Relaxed structures from a DFT study of interstitial H at the perfect screw dislocation in BN (F-43m)

They can include metastable forms and reference structures, such as a clean host or a free molecule. Learned potentials proposed many of the starting structures, and made any amorphous part.

The defect in the perfect supercell (B288HN288, charge +1), relaxed in r2SCAN:
577
Lattice="13.2641 -12.5055 0 13.2641 12.5055 0 0 0 10.2107" pbc="T T T"
N 13.268 -10.939 0
B 14.741 -10.421 0
N 10.319 -8.852 0
N 14.741 -8.857 0
B 11.794 -8.332 0
B 16.212 -8.34 0.001
N 7.369 -6.771 -0.001
N 11.794 -6.771 0
N 16.215 -6.775 0.001
B 8.844 -6.25 0
B 13.267 -6.251 0
B 17.682 -6.259 0.005
N 8.844 -4.69 0
N 13.268 -4.689 0
N 17.692 -4.691 0.001
B 5.896 -4.169 0
B 10.318 -4.169 0
B 14.739 -4.167 0
B 19.154 -4.173 0.019
N 5.895 -2.608 0
N 10.318 -2.608 0
N 14.741 -2.604 -0.001
B 2.949 -2.085 0
B 7.37 -2.089 0
B 11.792 -2.087 0
B 16.211 -2.081 0
B 20.619 -2.055 0.021
N 2.948 -0.523 0
N 7.369 -0.527 0
N 11.791 -0.524 0
N 16.212 -0.519 -0.001
N 20.631 -0.502 0.001
N 25.059 -0.514 -0.001
B 0.006 0.005 0
B 4.422 -0.005 0
B 8.844 -0.009 0.001
B 13.264 -0.001 0
B 17.682 0.006 -0.001
B 22.113 0.026 0.004
N 4.421 1.557 0
N 8.843 1.554 0.001
N 13.263 1.562 0
N 22.108 1.576 0
B 5.894 2.071 0.001
B 10.318 2.071 0.002
B 14.737 2.085 0
B 19.156 2.095 0
B 23.586 2.097 0
N 5.893 3.635 0.002
N 10.317 3.636 0.003
N 14.736 3.648 0
N 19.158 3.653 -0.001
B 7.366 4.138 0.005
B 11.791 4.161 0.002
B 16.21 4.171 -0.001
B 20.633 4.175 0
N 7.366 5.703 0.006
N 11.787 5.729 0.001
N 16.209 5.733 0
B 8.851 6.182 0.022
B 13.266 6.252 0.001
B 17.685 6.255 0
N 8.837 7.779 0.008
N 13.261 7.817 0
N 17.684 7.816 0
B 14.74 8.338 0
N 14.737 9.901 0
B 11.798 10.43 0
B 12.531 -10.417 1.276
N 12.53 -8.856 1.276
N 16.95 -8.861 1.277
B 9.581 -8.332 1.276
B 14.003 -8.336 1.276
N 9.581 -6.772 1.276
N 14.004 -6.773 1.276
N 18.422 -6.779 1.278
B 6.632 -6.25 1.276
B 11.056 -6.251 1.276
B 15.475 -6.253 1.277
N 6.632 -4.69 1.276
N 11.056 -4.69 1.276
N 15.478 -4.689 1.276
N 19.894 -4.696 1.28
B 8.107 -4.17 1.276
B 12.529 -4.168 1.276
B 16.947 -4.167 1.279
B 21.354 -4.173 1.29
N 3.684 -2.606 1.276
N 8.107 -2.608 1.276
N 12.53 -2.606 1.276
N 16.952 -2.604 1.275
N 21.369 -2.608 1.266
B 5.159 -2.087 1.276
B 9.581 -2.088 1.276
B 14.001 -2.084 1.276
B 18.419 -2.08 1.278
B 22.845 -2.076 1.276
N 0.738 -0.52 1.276
N 5.159 -0.525 1.277
N 9.581 -0.526 1.277
N 14.002 -0.521 1.276
N 18.423 -0.518 1.274
N 22.843 -0.515 1.274
B 2.213 -0.001 1.276
B 6.633 -0.008 1.277
B 11.054 -0.006 1.277
B 15.473 0.002 1.276
B 19.892 0.015 1.278
B 24.322 0.008 1.276
N 2.212 1.562 1.276
N 6.632 1.556 1.277
N 11.054 1.558 1.278
N 15.473 1.565 1.276
N 19.895 1.571 1.276
N 24.32 1.568 1.275
B 3.685 2.079 1.277
B 8.106 2.07 1.279
B 12.527 2.081 1.277
B 16.946 2.088 1.276
B 21.369 2.095 1.277
N 8.106 3.635 1.28
N 12.525 3.646 1.277
N 16.947 3.65 1.276
N 21.37 3.653 1.276
B 9.582 4.147 1.283
B 5.156 4.159 1.279
B 14 4.168 1.277
B 18.421 4.173 1.276
N 9.58 5.715 1.285
N 13.998 5.733 1.276
N 18.421 5.734 1.276
B 6.626 6.239 1.286
B 11.056 6.249 1.278
B 15.474 6.254 1.276
N 11.044 7.819 1.272
N 15.472 7.817 1.276
B 12.528 8.34 1.276
B 16.949 8.337 1.276
N 12.525 9.903 1.275
B 14.004 10.424 1.276
N 20.632 -0.518 2.549
N 13.266 -10.941 2.552
B 14.74 -10.421 2.553
N 10.318 -8.855 2.552
N 14.74 -8.858 2.553
B 11.793 -8.334 2.552
B 16.212 -8.339 2.553
N 7.369 -6.771 2.552
N 11.793 -6.773 2.552
N 16.214 -6.774 2.553
B 8.844 -6.251 2.552
B 13.266 -6.252 2.553
B 17.683 -6.256 2.555
N 8.844 -4.69 2.552
N 13.267 -4.689 2.552
N 17.686 -4.69 2.554
B 5.895 -4.169 2.552
B 10.318 -4.17 2.553
B 14.738 -4.168 2.553
B 19.152 -4.168 2.559
N 5.895 -2.607 2.553
N 10.318 -2.608 2.553
N 14.74 -2.605 2.552
N 19.159 -2.604 2.551
N 23.577 -2.602 2.55
B 2.949 -2.085 2.552
B 7.37 -2.088 2.553
B 11.791 -2.087 2.553
B 16.21 -2.081 2.552
B 20.628 -2.078 2.553
N 2.948 -0.522 2.553
N 7.37 -0.526 2.553
N 11.791 -0.524 2.553
N 16.211 -0.519 2.551
N 25.054 -0.518 2.552
B 0.003 0.003 2.552
B 4.423 -0.004 2.553
B 8.844 -0.008 2.553
B 13.264 -0.001 2.553
B 17.682 0.005 2.551
B 22.107 0.008 2.552
N 4.422 1.56 2.553
N 8.843 1.556 2.554
N 13.263 1.563 2.553
N 17.684 1.566 2.551
N 22.107 1.568 2.551
B 5.895 2.076 2.554
B 10.317 2.075 2.555
B 14.736 2.085 2.552
B 19.157 2.092 2.551
B 23.582 2.09 2.552
N 5.895 3.642 2.554
N 10.316 3.641 2.556
N 14.735 3.649 2.552
N 19.158 3.652 2.551
B 7.367 4.157 2.556
B 11.79 4.165 2.554
B 16.21 4.171 2.552
B 20.632 4.174 2.552
N 7.367 5.726 2.555
N 11.786 5.733 2.553
N 16.209 5.734 2.552
B 8.838 6.246 2.559
B 13.263 6.254 2.553
B 17.684 6.255 2.552
N 8.838 7.815 2.552
N 13.258 7.818 2.552
N 17.684 7.817 2.552
B 10.313 8.341 2.553
B 14.737 8.339 2.552
N 14.736 9.901 2.552
B 11.791 10.426 2.552
B 12.53 -10.418 3.828
N 12.53 -8.857 3.828
N 16.95 -8.86 3.829
B 9.581 -8.333 3.828
B 14.003 -8.336 3.829
N 9.581 -6.772 3.828
N 14.004 -6.773 3.829
N 18.423 -6.776 3.83
B 11.055 -6.252 3.829
B 15.475 -6.253 3.829
B 6.632 -6.25 3.828
N 6.632 -4.689 3.828
N 11.056 -4.69 3.829
N 15.477 -4.689 3.829
N 19.894 -4.69 3.831
B 8.107 -4.17 3.829
B 12.529 -4.169 3.829
B 16.945 -4.167 3.829
B 21.364 -4.166 3.831
N 3.684 -2.606 3.829
N 8.107 -2.608 3.829
N 12.529 -2.606 3.829
N 16.949 -2.604 3.828
N 21.367 -2.603 3.827
B 5.159 -2.087 3.829
B 9.581 -2.088 3.829
B 14.001 -2.084 3.829
B 18.418 -2.079 3.827
B 22.843 -2.077 3.827
N 0.737 -0.52 3.828
N 5.159 -0.524 3.829
N 9.581 -0.526 3.829
N 14.001 -0.521 3.828
N 18.421 -0.518 3.826
N 22.843 -0.517 3.827
B 2.212 0 3.829
B 6.633 -0.006 3.829
B 11.054 -0.006 3.829
B 15.473 0.002 3.828
B 19.893 0.008 3.824
B 24.319 0.006 3.828
N 2.212 1.563 3.829
N 6.633 1.558 3.829
N 11.054 1.558 3.83
N 15.473 1.565 3.828
N 19.895 1.569 3.825
N 24.319 1.566 3.828
B 3.685 2.081 3.829
B 8.106 2.075 3.83
B 12.527 2.082 3.829
B 16.946 2.089 3.827
B 21.369 2.091 3.826
N 8.105 3.642 3.83
N 12.525 3.647 3.83
N 16.946 3.65 3.828
N 21.37 3.651 3.827
B 5.157 4.163 3.83
B 9.578 4.161 3.831
B 14 4.169 3.829
B 18.42 4.174 3.827
N 9.576 5.731 3.832
N 13.997 5.734 3.829
N 18.42 5.735 3.828
B 6.628 6.248 3.831
B 11.051 6.253 3.831
B 15.473 6.255 3.829
N 11.046 7.819 3.831
N 15.471 7.817 3.829
B 12.525 8.34 3.829
B 16.948 8.338 3.829
N 12.524 9.903 3.829
B 14.002 10.423 3.829
N 13.266 -10.941 5.104
B 14.74 -10.421 5.105
N 10.318 -8.855 5.104
N 14.741 -8.858 5.105
B 11.793 -8.334 5.104
B 16.212 -8.339 5.105
N 7.369 -6.771 5.104
N 11.793 -6.773 5.105
N 16.214 -6.774 5.106
B 8.844 -6.25 5.104
B 13.266 -6.252 5.105
B 17.683 -6.255 5.104
N 8.844 -4.69 5.105
N 13.267 -4.689 5.105
N 17.687 -4.689 5.106
B 5.895 -4.169 5.105
B 10.318 -4.169 5.105
B 14.739 -4.167 5.105
B 19.152 -4.166 5.101
N 5.895 -2.607 5.105
N 10.319 -2.608 5.105
N 14.74 -2.604 5.105
N 19.159 -2.602 5.104
N 23.577 -2.601 5.106
B 2.949 -2.085 5.105
B 7.37 -2.088 5.105
B 11.792 -2.087 5.105
B 16.209 -2.081 5.104
B 20.627 -2.074 5.097
N 2.948 -0.522 5.105
N 7.37 -0.526 5.105
N 11.792 -0.524 5.105
N 16.211 -0.519 5.104
N 20.631 -0.513 5.1
N 25.055 -0.518 5.104
B 0.003 0.003 5.104
B 4.423 -0.004 5.105
B 8.844 -0.008 5.105
B 13.264 -0.001 5.105
B 17.681 0.007 5.101
B 22.106 0.01 5.1
N 4.422 1.56 5.105
N 8.843 1.556 5.105
N 13.263 1.563 5.105
N 17.683 1.568 5.102
N 22.107 1.569 5.103
B 5.895 2.076 5.105
B 10.317 2.075 5.105
B 14.736 2.085 5.104
B 19.155 2.097 5.099
B 23.583 2.091 5.103
N 5.896 3.643 5.106
N 10.316 3.641 5.105
N 14.736 3.649 5.105
N 19.157 3.654 5.102
B 7.367 4.158 5.105
B 11.79 4.165 5.106
B 16.21 4.171 5.104
B 20.632 4.175 5.103
N 7.367 5.728 5.107
N 11.786 5.733 5.107
N 16.209 5.734 5.105
B 8.838 6.247 5.105
B 13.263 6.254 5.106
B 17.684 6.255 5.104
N 8.837 7.818 5.114
N 13.258 7.818 5.107
N 17.684 7.817 5.105
B 10.313 8.342 5.108
B 14.737 8.339 5.105
N 14.736 9.901 5.105
B 11.792 10.427 5.104
B 12.531 -10.416 6.38
N 12.531 -8.855 6.381
N 16.95 -8.86 6.382
B 9.582 -8.33 6.38
B 14.004 -8.335 6.381
N 9.582 -6.771 6.381
N 14.005 -6.772 6.382
N 18.423 -6.777 6.383
B 6.632 -6.25 6.38
B 11.056 -6.251 6.381
B 15.476 -6.252 6.381
N 6.632 -4.689 6.381
N 11.056 -4.689 6.381
N 15.48 -4.688 6.383
N 19.895 -4.692 6.383
B 8.107 -4.17 6.381
B 12.529 -4.168 6.382
B 16.948 -4.166 6.38
B 21.35 -4.168 6.374
N 3.684 -2.606 6.381
N 8.107 -2.608 6.381
N 12.53 -2.606 6.382
N 16.951 -2.603 6.381
N 21.366 -2.594 6.387
B 5.159 -2.087 6.381
B 9.581 -2.088 6.381
B 14.001 -2.084 6.381
B 18.417 -2.075 6.375
B 22.845 -2.07 6.377
N 0.739 -0.52 6.381
N 5.159 -0.525 6.381
N 9.581 -0.526 6.381
N 14.002 -0.521 6.381
N 18.42 -0.513 6.377
N 22.844 -0.511 6.38
B 2.213 0 6.381
B 6.633 -0.008 6.381
B 11.054 -0.006 6.381
B 15.473 0.002 6.38
B 19.887 0.032 6.365
B 24.323 0.009 6.379
N 2.213 1.563 6.381
N 6.632 1.556 6.381
N 11.054 1.558 6.381
N 15.474 1.565 6.381
N 19.892 1.581 6.372
N 24.32 1.569 6.38
B 3.685 2.08 6.381
B 8.106 2.07 6.381
B 12.527 2.081 6.381
B 16.946 2.089 6.379
B 21.369 2.099 6.376
N 8.106 3.635 6.381
N 12.525 3.646 6.382
N 16.947 3.65 6.38
N 21.37 3.655 6.379
B 9.581 4.148 6.379
B 5.157 4.159 6.381
B 14 4.168 6.381
B 18.42 4.174 6.379
N 9.579 5.718 6.38
N 13.998 5.733 6.382
N 18.421 5.734 6.38
B 6.626 6.24 6.377
B 11.055 6.249 6.384
B 15.474 6.254 6.381
N 11.044 7.818 6.389
N 15.472 7.817 6.381
B 12.529 8.34 6.383
B 16.949 8.337 6.381
N 12.525 9.903 6.382
B 14.004 10.424 6.381
B 19.16 -4.166 7.644
B 20.607 -1.99 7.615
N 20.622 -0.469 7.635
B 22.113 0.035 7.647
B 8.848 6.181 7.648
N 13.268 -10.938 7.657
B 14.741 -10.42 7.657
N 10.32 -8.85 7.656
N 14.742 -8.857 7.658
B 11.795 -8.331 7.657
B 16.213 -8.34 7.657
N 7.369 -6.771 7.657
N 11.794 -6.771 7.657
N 16.216 -6.773 7.658
B 8.844 -6.25 7.657
B 13.267 -6.25 7.658
B 17.683 -6.257 7.655
N 8.844 -4.69 7.657
N 13.268 -4.688 7.658
N 17.696 -4.687 7.66
B 5.896 -4.169 7.657
B 10.318 -4.169 7.658
B 14.74 -4.167 7.658
N 5.895 -2.608 7.658
N 10.318 -2.608 7.658
N 14.741 -2.604 7.658
N 19.169 -2.595 7.659
N 23.575 -2.594 7.663
B 2.949 -2.085 7.657
B 7.37 -2.089 7.658
B 11.792 -2.087 7.658
B 16.211 -2.08 7.657
N 2.948 -0.523 7.657
N 7.37 -0.527 7.658
N 11.791 -0.524 7.658
N 16.212 -0.519 7.657
N 25.059 -0.513 7.657
B 0.007 0.005 7.656
B 4.422 -0.005 7.658
B 8.844 -0.009 7.658
B 13.264 -0.001 7.658
B 17.682 0.007 7.655
N 4.421 1.558 7.658
N 8.843 1.554 7.658
N 13.263 1.562 7.658
N 17.684 1.568 7.656
N 22.109 1.581 7.653
B 5.894 2.071 7.658
B 10.318 2.072 7.658
B 14.737 2.085 7.657
B 19.155 2.097 7.654
B 23.587 2.099 7.655
N 5.893 3.635 7.658
N 10.317 3.636 7.658
N 14.736 3.648 7.658
N 19.158 3.654 7.656
B 7.365 4.138 7.656
B 11.791 4.161 7.658
B 16.21 4.171 7.657
B 20.633 4.176 7.656
N 7.365 5.705 7.658
N 11.787 5.729 7.659
N 16.21 5.733 7.657
B 13.266 6.252 7.658
B 17.685 6.255 7.657
N 8.834 7.779 7.672
N 13.261 7.817 7.659
N 17.684 7.816 7.657
B 10.332 8.338 7.67
B 14.74 8.338 7.658
N 14.737 9.901 7.658
B 11.8 10.43 7.657
H 21.597 -3.285 8.54
B 12.535 -10.411 8.934
N 12.533 -8.852 8.934
N 16.948 -8.864 8.935
B 9.582 -8.33 8.933
B 14.005 -8.334 8.934
N 9.582 -6.771 8.934
N 14.006 -6.771 8.934
N 18.416 -6.791 8.936
B 6.632 -6.25 8.934
B 11.056 -6.25 8.934
B 15.477 -6.252 8.935
N 6.632 -4.69 8.934
N 11.056 -4.689 8.934
N 15.481 -4.688 8.934
N 19.893 -4.727 8.942
B 8.107 -4.17 8.934
B 12.529 -4.168 8.934
B 16.95 -4.165 8.935
N 3.684 -2.606 8.934
N 8.107 -2.608 8.934
N 12.53 -2.606 8.934
N 16.953 -2.603 8.934
N 21.385 -2.379 8.907
B 5.159 -2.088 8.934
B 9.581 -2.089 8.934
B 14.002 -2.083 8.934
B 18.42 -2.076 8.933
B 22.893 -1.99 8.934
N 0.739 -0.52 8.934
N 5.158 -0.525 8.934
N 9.581 -0.526 8.934
N 14.002 -0.521 8.934
N 18.423 -0.515 8.932
N 22.868 -0.469 8.932
B 2.213 -0.001 8.934
B 6.632 -0.009 8.934
B 11.054 -0.006 8.934
B 15.473 0.002 8.934
B 19.888 0.026 8.931
B 24.336 0.031 8.933
N 2.212 1.562 8.934
N 6.632 1.554 8.935
N 11.054 1.557 8.935
N 15.474 1.565 8.934
N 19.894 1.576 8.933
N 24.328 1.581 8.933
B 3.684 2.077 8.934
B 8.106 2.067 8.935
B 12.527 2.08 8.934
B 16.946 2.089 8.933
B 21.37 2.099 8.933
N 8.105 3.631 8.936
N 12.525 3.645 8.935
N 16.947 3.65 8.934
N 21.371 3.654 8.933
B 5.152 4.147 8.935
B 9.583 4.139 8.936
B 14.001 4.168 8.934
B 18.421 4.174 8.933
N 9.581 5.705 8.938
N 13.998 5.732 8.934
N 18.421 5.734 8.934
B 6.609 6.182 8.937
B 11.06 6.241 8.936
B 15.475 6.254 8.934
N 11.051 7.814 8.936
N 15.473 7.817 8.934
B 12.535 8.34 8.935
B 16.949 8.337 8.934
N 12.527 9.903 8.934
B 14.006 10.424 8.934
B 21.348 -4.592 8.972
N 19.168 -2.608 10.205
N 23.573 -2.595 10.204
N 17.684 1.567 10.21
B 10.327 8.34 10.202
